First-principles data

compound  symmetry  system  functional  remark  result  lab value
FePb2TaO6  No. 53  -  MACE-MPA-0 (machine-learned potential)  not the ground state  volume per atom 13 Å3/atom  -
Sr3O2Se  No. 164  -  GGA-PBEsol  -  volume per atom 21 Å3/atom  -
delta′-niobium mononitride  -  started as NiAs type  PET-MAD-S 1.6 (machine-learned potential)  -  E_form -1.2 eV per atom  NbN (hexagonal): formation enthalpy -55.9 kcal/mol, or -1.21 eV/atom (298 K)
Bi2FeAlO6  No. 148  -2% biaxial strain in the (0001) plane  GGA-PBE  -  unit-cell edge length a 5.469 Å; cell parameter along the c axis 13.44 Å; ρ_calc 8.538 g/cc; avg. NN distance rNN 2.018 Å; shortest O–neighbor distance in the first coordination shell 1.917 Å; d_max from O to its first coordination shell 2.033 Å  -
Pd2GeSi  P21/m  +1.5% uniaxial strain along [010]  PET-OMat-S (machine-learned potential)  -  volume per atom 16 Å3/atom  -
Cd3Mg3SSe5  No. 156  -  HSEsol  -  calculated electronic band gap 1.9 eV  -
MgIn3  Pm-3m  -  GGA-PBEsol  -  volume per atom 24 Å3/atom  -
Ga3Sn  No. 8  -  BLYP  -  DOS near EF (about ±0.2 eV) 0.356 states/eV per atom  -
Al4AsSb3  No. 38  -  HSE  -  calculated lowest direct bandgap 1.140 eV  -
platinum(IV) sulfide  No. 205  -  r2SCAN+D3(BJ)  -  transverse sound velocity vt of the polycrystalline aggregate 2.509 km s⁻¹; elastic Debye temperature θD 328.9 K  -
BaSrHfZrO6  No. 47  +0.75% shear strain between [001] and [010]  GGA-PBEsol  doubtful: the cells may differ in a second way, such as a distortion that only some of them made, so their differences needn't come from the stated change  CBM effective mass 0.48 m_0  -
TiWO5  No. 26  -  revTPSS  -  CBM effective mass 0.99 m_0  -
KBBF (KBe2BO3F2)  R32  -2.25% biaxial strain in the (0001) plane  GGA-PBE  without LO-TO splitting  highest-frequency Γ mode without LO–TO splitting 1331 1/cm  -
HfZrSi2O8  No. 119  +1.2% uniaxial strain along [100]  GGA-PBE  -  cell parameter along the c axis 5.997 Å; ρ_calc 5.622 g/cc; avg. NN distance rNN 1.724 Å; shortest Zr–neighbor distance in the first coordination shell 2.145 Å; d_max from Zr to its first coordination shell 2.286 Å; avg. transverse strain εT -0.199 %  -
CuAlSn2O6  No. 146  -  MACE-MPA-0 (machine-learned potential)  -  Hill-averaged shear modulus GH 64.78 GPa; modulus of elasticity (Hill average) 171.9 GPa; elastic stiffness c11 294.9 GPa; elastic stiffness c12 151.8 GPa; elastic stiffness c13 99.02 GPa; elastic stiffness c33 228.6 GPa  -
SnGeTe2  No. 8  -  PBE0  -  calculated electronic band gap 1.1 eV  -
ScAlN2  C2/m  +1.6% biaxial strain in the (010) plane, other dimensions held  B3LYP  -  calculated electronic band gap 2.4 eV  -
indium monotelluride  -  2D slab, on the lattice of InSe  HSE06@PBE  -  valence band maximum below the vacuum level 5.1 eV  -
LiBa2Fe3O6  No. 69  -  PBE+U  -  largest local magnetic moment (spin contribution) 3.690 μB  -
HfTi2SiO8  No. 47  -  GGA-PBEsol  -  calculated lowest direct bandgap 1.304 eV  -
Hf2MnNi  No. 123  -  MACE-MPA-0 (machine-learned potential)  -  elastic stiffness c44 60.89 GPa; ν (Hill average) 0.290; aggregate compressional wave velocity VP 4.219 km s⁻¹; transverse sound velocity vt of the polycrystalline aggregate 2.294 km s⁻¹; elastic Debye temperature θD 303.3 K  -
ZnLu2O4  No. 139  on the lattice of ZnLa2O4  GGA-PBEsol  -  avg. NN distance rNN 2.065 Å; avg. 1NN shell distance (Lu site) 2.155 Å  -
Cd5Se2Te3  No. 8  -  GGA-PBE  -  E_form -0.5 eV per atom  -
HfMoN2  P-6m2  -  AM05  -  volume per atom 11 Å3/atom  -